First-principles data

adsorbate-free W (110) facet, surface W atom (bonded to 10 W, and to Cl and Mo of the adsorbate; 0.1 Å above the adsorbate-free surface's top heavy atom; one of 2 alike) beside reacted MoOCl4 (split into Cl2Mo (on W), O (on W) and 2 × Cl (on W)), surface coverage 0.88 nm⁻² by RPBE ΔSCF on r²SCAN+rVV10 geometries (remark: its lab check passed, but had no case like this; other products may be lower) => BE(W 4f7/2) relative to the Fermi edge with single-line experimental calibration 31.46 eV, tungsten 4f7/2 core-electron binding energy shift (ΔCEBE) from the same level in the substrate 0.07 eV
reaction Ru(cyclo[CH2CHCHCHCHCH])(cymene)* → Ru(cymene)* + cyclo[CH2CHCHCHCHCH]* on Ru(10-11), cymene: p-cymene by r²SCAN+rVV10//rev-vdW-DF2 (remark: the same calculation in rev-vdW-DF2 missed its lab check; the barrier may be too low, as DFT didn't follow the whole path; the barrier may be far too high, as the path may not begin at the reactant's lowest pose) => forward activation barrier from the adsorbed reactant 0.98 eV
decomposition of the BBr adsorbate to B and Br adatoms on molybdenum (110) by r²SCAN+rVV10//rev-vdW-DF2 (remark: not checked against measurements) => reaction energy at infinite separation of the adsorbed species -1.01 eV
α-cristobalite SiO<sub>2</sub>(101) with a single-silanol density of 4.9 nm⁻², band of the N-C stretch of CH2 bonded to C and N (mixed with the rock of CH3 bonded to C; the lower in wavenumber of 2 such; one mode per cell) at the reacting site after the step O-H* + Hf(NEtMe)4 → O-Hf(NEtMe)3* + HNEtMe, 1.6 nm² per periodic cell by r²SCAN+rVV10 (remark: not checked against measurements; the product may have lower forms) => integrated IR absorption intensity per cell, polarised along the surface normal 12 km/mol
reaction NiCp2* → Ni(cyclo[CCHCHCHCH])(Cp)* + H* on Ni-terminated δ-Ni2Si(100) (axes b < a < c) by r²SCAN+rVV10//rev-vdW-DF2 (remark: the same calculation in rev-vdW-DF2 missed its lab check) => forward activation barrier from the adsorbed reactant 1.00 eV, transition-state level on the energy profile, with the gas-phase reactant as zero -0.61 eV
amorphous InGaZnO4 with 6.9 OH per nm², etch step *In + *OH + HCl(g) + H2O(g) → *In-Cl + H2O(g) + H2O(g) (HCl turning OH into H2O, with H2O as the proton's relay, with its Cl going to In), 1.16 nm² cell by r²SCAN+rVV10 (remark: one patch of a glass that a learned potential made; the surface is metastable, as it has a lower form) => ZPE correction to the coadsorption energy of the two reactant molecules before reaction 0.16 eV, change in zero-point energy from the separated reactants to the separated products 0.05 eV
SiH<sub>3</sub>(NiPr<sub>2</sub>)(ads) on TiN(111) with oxygen termination (1 ML, next nitrogen sites) and an H:O ratio of 1:3 in the terminating layer, H being bound to O, molecular adsorption, coverage 1.08 nm⁻² by rev-vdW-DF2 (remark: not checked against measurements; an idealized termination) => energy of adsorption, negative when adsorption is favorable -0.88 eV
short-circuited thin-film capacitor of (001)-oriented P4mm KNbO<sub>3</sub> contacted by the SrO planes of two SrVO<sub>3</sub>(001) electrodes, 17 cation planes thick, ending in NbO2, cubic perovskite SrVO3 strained to fit the film, abrupt single-domain model, planes counted from the interface that the polarization points away from by r²SCAN+rVV10 (remark: not checked against measurements) => out-of-plane polar cation–anion displacement δ<sub>z</sub> in cation plane 7 0.13 Å, out-of-plane polar cation–anion displacement δ<sub>z</sub> in cation plane 8 0.08 Å, out-of-plane polar cation–anion displacement δ<sub>z</sub> in cation plane 9 0.12 Å, out-of-plane polar cation–anion displacement δ<sub>z</sub> in cation plane 10 0.07 Å, out-of-plane polar cation–anion displacement δ<sub>z</sub> in cation plane 11 0.09 Å, out-of-plane polar cation–anion displacement δ<sub>z</sub> in cation plane 12 0.05 Å
H-covered Si(001)-2×1, strained by +1.5% in its plane, reaction SiH4(g) + H* → SiH3* + H2(g) (exchange with a surface group; the molecule's Si atom gives one of its own H atoms to the leaving group, and takes the surface's) at a surface Si atom, 2.44 nm² cell by ωB97M-V//r²SCAN+rVV10 (remark: not checked against measurements) => reactant adsorption energy (negative if bound) -0.28 eV, overall reaction energy, from separated reactants to separated products -0.09 eV, reaction energy ΔE, separated reactants → adsorbed products (before desorption) -0.13 eV, desorption energy of the gas-phase product 0.04 eV
ScNiC2 (P4/nmm), r2SCAN structure by HSE06 + Boltzmann transport with a constant mean free path (remark: not checked against measurements) => transverse ordinary magnetoresistance Δρ/ρ<sub>0</sub> (three-axis mean, B × mean free path = 100 T·nm) 0.75 %, transverse ordinary magnetoresistance Δρ/ρ<sub>0</sub> (three-axis mean, B × mean free path = 1000 T·nm) 21 %, three-axis-averaged longitudinal orbital magnetoresistance at Bλ = 100 T·nm 0.38 %, three-axis-averaged longitudinal orbital magnetoresistance at Bλ = 1000 T·nm 7.5 %
beta-Ga<sub>2</sub>O<sub>3</sub> (C2/m, monoclinic), sodium substituting for gallium (Na<sub>Ga</sub>), charge -1, spin 1/2, on the Ga site with 6 O at a mean 2.00 Å, about C1 symmetry, nucleus: O with 3 Ga at 1.84 to 1.97 Å, 2.8 Å from the atom with the most spin by DD-PBE0 on HSE06 geometries => ¹⁷O isotropic hyperfine coupling constant -13.9 MHz, ¹⁷O axial hyperfine parameter b with A∥ = a + 2b -9.36 MHz, ¹⁷O NQCC 4.29 MHz, net unpaired spin inside the atomic Voronoi polyhedron 0.051 electrons
F at the Rh(111)/TaN(0001) coincidence interface with Ta-terminated WC-type TaN, most stable interstitial site, one solute atom per 1.00 nm², matched at 16:13 surface cells, rotated by 13.9°, TaN strained by 1.5% and 1.5% by r2SCAN (remark: not checked against measurements; an idealized interface, with no sites tried inside the TaN) => energy of the segregated solute minus that of the solute on a substitutional site in bulk Rh -2.96 eV
Si-terminated IrSi(011) bearing an OH adlayer (axes b < a < c), slab cell with a surface area of 1.57 nm² by optB88-vdW//rev-vdW-DF2 (remark: not checked against measurements; the surface itself rearranges) => ΔE<sub>f</sub> per adsorbate at 10.2 nm^-2 vs. H<sub>2</sub>O(g) and H<sub>2</sub>(g), mean -0.81 eV
amorphous In-Ga-O with In:Ga = 1:2, H atom (neighbours Ga at 1.66 Å (which has 3 O), In at 1.97 Å (5 O); nearest O at 2.61 and 2.69 Å) at an O vacancy holding one H (charge +1; as H on metal; the missing O was bonded to 2 In and 1 Ga; nearest metals Ga at 1.9 Å, In at 2.2 Å, In at 2.4 Å, Ga at 3.0 Å and Ga at 3.4 Å) by HSE06 on r²SCAN geometries (remark: such values missed their lab check, which had only other elements; a learned potential made the glass) => ²H quadrupolar coupling constant (C_Q) 0.071 MHz, asymmetry parameter of the nuclear quadrupole interaction 0.27
chlorinated monoclinic HfO2(-111), with 2.3 terminal Cl and 6.9 bridging Cl per nm², recoil ejection of Cl from the surface, kick 25° from the outward normal at a random open azimuth to the Cl atom, which has 1 Cl-Hf bond to the surface and is outermost, 1.31 nm² cell at 0 K by r²SCAN+rVV10 on r²SCAN geometries (remark: not checked against measurements) => frozen-geometry removal energy E<sub>rem</sub> of neutral Cl 5.44 eV
solid Ga2(C11H24Te2)Cl6 (C11H24Te2 has SMILES CC(C)(C)[Te]CCC[Te]C(C)(C)C), molecular solid, space group: P-1, formula units per primitive cell: 2 by PBE0-D4//rev-vdW-DF2 (remark: the same calculation in rev-vdW-DF2 missed its lab check on differences between like compounds; melting and decomposition are ignored; this method overstates metal-organics' vapor pressures, on average over tenfold) => vapour pressure at 25 °C expressed as log₁₀(p/Pa) -13.7, vapour pressure at 275 °C expressed as log₁₀(p/Pa) 1.0, vapour pressure at 325 °C expressed as log₁₀(p/Pa) 2.4, vapour pressure at 375 °C expressed as log₁₀(p/Pa) 3.6, T<sub>subl</sub> at p<sub>sat</sub> = 1 Torr 588 K
diamond-cubic Ge (Fd-3m), interstitial F next to interstitial O, in its lowest form at each charge by DD-r²SCAN => ΔV<sub>rel</sub> (q = +1, E<sub>F</sub> = E<sub>V</sub>) 25.5 Å^3, relaxation volume for q = +1, E<sub>F</sub> at the CBM 33.3 Å^3, minimum dE_f/dε over defect orientations for biaxial tensile strain in the (001) plane, q = +1, E<sub>F</sub> at the VBM -157 meV/%, upper bound over defect orientations of the formation energy change per unit tensile biaxial strain in the (001) plane, charge +1, Fermi level at VBM -145 meV/%, rate of change of the formation energy with uniaxial-stress tensile strain along [110], q = +1, Fermi energy at the valence band edge, lowest value over orientations -110 meV/%, max ∂E<sub>form</sub>/∂ε for [110] uniaxial stress, tension positive, maximum taken over orientations, charge state q = +1, ε<sub>F</sub> = VBM -31 meV/%
zinc-blende Ge<sub>0.5</sub>Si<sub>0.5</sub> (F-43m, cubic), boron interstitial defect (B<sub>i</sub>), ordered structure, +1 charge state, defect concentration 1×10²⁰ cm⁻³, electron-phonon scattering neglected by HSE06 (partly with r²SCAN force constants) + T-matrix and Boltzmann transport (remark: the same calculation in r2SCAN missed its lab check on dopants that give free carriers; from a small supercell, whose images affect the defect strongly; the real, disordered material conducts heat much less well) => lattice thermal conductivity reduction at 300 K 37 %, increase in inverse thermal conductivity at 300 K 4.4 m K/kW
dissociation of adsorbed CO into C* and O* on Rh(211) by optB88-vdW//rev-vdW-DF2 (remark: the same calculation in rev-vdW-DF2 missed its lab check) => forward activation barrier from the adsorbed reactant 1.78 eV, transition-state level on the energy profile, with the gas-phase reactant as zero -0.33 eV
Cu(111) surface with an adatom, added Cu atom (originally bonded to 3 Cu) carrying 1 tfac (tfac = trifluoroacetylacetonate), 1.37 nm² slab cell by r²SCAN+rVV10 => atomic charge of Cu from Bader analysis 0.47 e, sum of the Bader charges of the ligands -0.72 e, outward displacement of the Cu atom 0.01 Å, minimum bond length of the Cu atom to the surface 2.37 Å, number of bonds still linking the Cu atom to the surface 3
amorphous InGaZnO_x (In/Ga/Zn molar ratio 2/1/1), Ga atom (bonded to 5 O; to 4 O without the defect; 2.62 Å from the defect) at interstitial H (charge +1; as a hydroxyl; nearest metals In at 2.6 Å, Ga at 2.6 Å, In at 2.6 Å, Ga at 2.6 Å and In at 2.9 Å) by HSE06 on r²SCAN geometries (remark: such values missed their lab check; a learned potential made the glass; includes a lasting rearrangement of the glass) => ⁷¹Ga quadrupolar coupling constant C_Q 9.7 MHz
AlN(0001) covered by 3/4 ML OH + 1/4 ML H<sub>2</sub>O at Al atop sites, band of the O-H stretch of weakly hydrogen-bonded OH bonded to Al (the higher in wavenumber of 2 such; one mode per cell), 1.0 nm² per periodic cell by PBEsol (remark: not checked against measurements; the slab has an unscreened polarization field) => integrated IR absorption intensity per cell, polarised along the surface normal 7.3 km/mol
free-standing (001) slab of tetragonal (P42/nmc) Hf<sub>0.5</sub>Zr<sub>0.5</sub>O<sub>2</sub> with 6 cation layers, indexing cell: 3.6 × 3.6 × 5.2 Å, cation order: alternating Hf/Zr planes, surface cell: 1×2, adsorbates: none by one-shot HSE06 on r²SCAN+rVV10 orbitals and geometries (remark: not checked against measurements) => energy of the parent bulk crystal relative to the bulk monoclinic (P21/c) phase 125.5 meV per cation
O overlayer of adatoms on Si-terminated NbSi<sub>2</sub>(10-12), slab cell with a surface area of 1.53 nm² by rev-vdW-DF2 (remark: the surface itself rearranges; at best metastable in rev-vdW-DF2; may be far too high, as forms that rebuild the surface were set aside) => electron work function at a surface coverage of 21.5 nm⁻² 5.77 eV, mean Bader charge per adsorbate at 21.5 per nm² -1.52 e
Al3Ta (I4/mmm), Al on Ta's site paired with one Ta vacancy, D022 structure by PBEsol (remark: not checked against measurements) => E<sub>bind</sub> for Ta vacancy and Al on Ta's site (positive if bound) 0.13 eV
pristine CoSi<sub>2</sub>(111) terminated by a complete Si–Co–Si triple layer, C atom (bonded to 2 H, O and C) of intact adsorbed EtOH, surface coverage 0.91 nm⁻² by RPBE ΔSCF on r²SCAN+rVV10 geometries (remark: not checked against measurements) => core-level C 1s binding-energy shift (relative to C bonded to 2 H, O and C in gaseous EtOH, after adding the adsorbate-free surface's work function) -0.42 eV
amorphous InGaZnO_x (In/Ga/Zn molar ratio 5/1/6), In atom (bonded to 5 O at 2.07 to 2.23 Å), pristine structure from quench run 1 by LAK on r²SCAN geometries (remark: such values missed their lab check, which had only other elements; a learned potential made the glass; the sign means little, as η is near 1) => C_Q (e²qQ/h) of ¹¹⁵In 207 MHz
gas-phase reaction GaMe3(OMe2) → GaMe3 + Me2O by CCSD(T)//PBE0-D3(BJ) => BDE at 298 K 56.2 kJ mol⁻¹
substoichiometric polar Pca2_1 Hf<sub>0.5</sub>Zr<sub>0.5</sub>O<sub>2</sub> with uncompensated oxygen vacancies occupying 3.12% of the O sublattice, single-domain (001) epitaxial film at 0% in-plane biaxial strain, single Hf<sub>16</sub>Zr<sub>16</sub>O<sub>62</sub> SQS, 1 ∥ long axis, 3 ∥ polarization defined relative to the fluorite phase by r2SCAN (remark: not checked against measurements) => elastic constant C<sub>44</sub> 91 GPa, elastic constant C<sub>55</sub> 89 GPa, elastic constant C<sub>66</sub> 129 GPa
hexagonal wurtzite AlN having Ca on 6.25% of its cation sites and compensating vacancies on 2.08% of its N sites, stress-free, Al<sub>45</sub>Ca<sub>3</sub>N<sub>47</sub> SQS supercell, one configuration, monodomain by HSE06 (remark: not checked against measurements) => 33 component of the piezoelectric stress tensor e 2.25 C m⁻², 31 component of the piezoelectric stress tensor e -0.30 C m⁻², 15 component of the piezoelectric stress tensor e -0.33 C m⁻², piezoelectric stress constant e<sub>31</sub>,f of a clamped thin film -1.00 C m⁻²
gas-phase dissociative ionization e⁻ + GeF4(py) → GeF4⁺ + pyridine + 2 e⁻, py: pyridine by ωB97M-V//ωB97X-D3(BJ) (remark: not checked against measurements) => thermodynamic threshold (T = 0 K) 15.50 eV
monoclinic (P21/c) ZrO2 with Y on 6.25% of the cation sites and compensating vacancies on 1.56% of the O sites, clamped to the polar phase's (001) plane at +2% biaxial strain, in its own lowest orientation, one quasi-random Zr30Y2O63 cell by LDA (remark: not checked against measurements) => energy relative to the polar orthorhombic Pca2_1 film -61.9 meV per formula unit